Calculated properties

formula & system & method & remark & result \\
\hline
gaseous Co(iPr-amd)2 & name: bis(N,N'-diisopropylacetamidinato)cobalt & ωB97M-V//ωB97X-D3(BJ) & not checked against measurements; not a one-electron transition, so may not be a spectrum's first strong band & vertical ionization potential 6.86 eV \\
gaseous Sc(SiMe3)Cl2 & name: dichloro(trimethylsilyl)scandium & CCSD(T)//ωB97X-D3(BJ) & not checked against measurements & vertical ionization potential 8.25 eV; adiabatic ionisation energy to the rearranged cation 7.31 eV; vertical electron affinity 1.31 eV; EA_adiab 1.63 eV; anion VDE 1.88 eV \\
gaseous LaCp2(SH) & name: bis(cyclopentadienyl)(sulfanyl)lanthanum & r2SCAN-D4//ωB97X-D3(BJ) & not checked against measurements & vertical ionization potential 7.76 eV; adiabatic ionization energy (AIE) 7.50 eV; vertical electron affinity 0.58 eV; EA_adiab 0.71 eV; anion VDE 0.71 eV \\
gaseous Y(NH2)(OiPr)2 & name: amidodiisopropoxoyttrium & r2SCAN-D4//ωB97X-D3(BJ) & not checked against measurements & vertical ionization potential 7.95 eV; adiabatic ionization energy (AIE) 7.65 eV; vertical electron affinity 0.32 eV; EA_adiab 0.52 eV; anion VDE 0.66 eV \\
gaseous SiMe3(hfac) & name: (hexafluoroacetylacetonato)trimethylsilane & B2GP-PLYP-D3(BJ)//ωB97X-D3(BJ) & not checked against measurements & vertical ionization potential 10.26 eV; adiabatic IE to a weakly bound cationic complex of fragments 8.46 eV; vertical electron affinity 0.87 eV; EA_adiab 1.51 eV; anion VDE 1.99 eV \\
gaseous IrCp(vtms) & name: (cyclopentadienyl)(vinyltrimethylsilane)iridium & B2GP-PLYP-D3(BJ)//ωB97X-D3(BJ) & not checked against measurements & vertical ionization potential 6.55 eV; adiabatic ionization energy (AIE) 6.32 eV; adiabatic electron affinity (AEA) for forming the rearranged anion 0.82 eV; anion vertical detachment energy (after anion rearrangement) 1.32 eV \\
gaseous Sc(NH2)(OiPr)2 & name: amidodiisopropoxoscandium & r2SCAN-D4//ωB97X-D3(BJ) & not checked against measurements & vertical ionization potential 8.25 eV; adiabatic ionization energy (AIE) 7.91 eV; EA_adiab 0.36 eV; anion VDE 0.51 eV \\